Simulation summary

gaseous In(SiH3)3 (name: tris(silyl)indium) was studied in ωB97M-V//ωB97X-D3(BJ), where its Si(3p) character of the hole left by vertical ionisation equals 57 %, its In(5p) character of the hole left by vertical ionisation equals 21 %, its H(1s) character of the hole left by vertical ionisation equals 13 %, its Si(3s) character of the hole left by vertical ionisation equals 4 %, its ionized-orbital character not attributable to occupied free-atom shells (vertical ionization) equals 6 % and its root-mean-square orbital radius r<sub>rms</sub> of the electron removed by vertical ionization equals 2.4 Å.

Within ωB97M-V//ωB97X-D3(BJ), gaseous Ta(SiMe3)F4 (name: tetrafluoro(trimethylsilyl)tantalum) is found to have a Si(3p) character of the hole left by vertical ionisation of 30 %, a Ta(5d) character of the hole left by vertical ionisation of 29 %, a C(2p) character of the hole left by vertical ionisation of 12 %, a Ta(6s) character of the hole left by vertical ionisation of 11 %, a H(1s) character of the hole left by vertical ionisation of 7 % and a F(2p) character of the hole left by vertical ionisation of 4 %.

gaseous SiCl2I (name: dichloroiodosilyl radical) was studied in ωB97M-V//ωB97X-D3(BJ), where its Si(3p) character of the hole left by vertical ionisation equals 30 %, its Si(3s) character of the hole left by vertical ionisation equals 22 %, its Cl(3p) character of the hole left by vertical ionisation equals 22 %, its I(5p) character of the hole left by vertical ionisation equals 21 %, its ionized-orbital character not attributable to occupied free-atom shells (vertical ionization) equals 4 % and its root-mean-square orbital radius r<sub>rms</sub> of the electron removed by vertical ionization equals 2.0 Å.

Within ωB97M-V//ωB97X-D3(BJ), gaseous SiMe2(OEt) (name: ethoxodimethylsilicon) is found to have a Si(3p) character of the hole left by vertical ionisation of 53 %, a Si(3s) character of the hole left by vertical ionisation of 15 %, an O(2p) character of the hole left by vertical ionisation of 10 %, a H(1s) character of the hole left by vertical ionisation of 8 %, a C(2p) character of the hole left by vertical ionisation of 8 % and an ionized-orbital character not attributable to occupied free-atom shells (vertical ionization) of 5 %.

Within ωB97M-V//ωB97X-D3(BJ), gaseous SiH(NMe2) (name: (dimethylamido)hydridosilicon) is found to have a Si(3p) character of the hole left by vertical ionisation of 52 %, a Si(3s) character of the hole left by vertical ionisation of 27 %, a H(1s) character of the hole left by vertical ionisation of 14 % and a root-mean-square orbital radius r<sub>rms</sub> of the electron removed by vertical ionization of 1.6 Å.

gaseous SiEt2 (name: diethylsilicon) was studied in ωB97M-V//ωB97X-D3(BJ), where its Si(3p) character of the hole left by vertical ionisation equals 49 %, its Si(3s) character of the hole left by vertical ionisation equals 21 %, its C(2p) character of the hole left by vertical ionisation equals 16 %, its H(1s) character of the hole left by vertical ionisation equals 8 % and its root-mean-square orbital radius r<sub>rms</sub> of the electron removed by vertical ionization equals 1.8 Å.

gaseous Si2H3 (name: disilenyl radical) was studied in ωB97M-V//ωB97X-D3(BJ), where its Si(3p) character of the hole left by vertical ionisation equals 94 %, its ionized-orbital character not attributable to occupied free-atom shells (vertical ionization) equals 6 % and its root-mean-square orbital radius r<sub>rms</sub> of the electron removed by vertical ionization equals 1.8 Å.

gaseous SiFBrI (name: bromofluoroiodosilyl radical) was studied in ωB97M-V//ωB97X-D3(BJ), where its Si(3p) character of the hole left by vertical ionisation equals 29 %, its Si(3s) character of the hole left by vertical ionisation equals 24 %, its I(5p) character of the hole left by vertical ionisation equals 22 %, its Br(4p) character of the hole left by vertical ionisation equals 15 %, its F(2p) character of the hole left by vertical ionisation equals 5 % and its ionized-orbital character not attributable to occupied free-atom shells (vertical ionization) equals 5 %.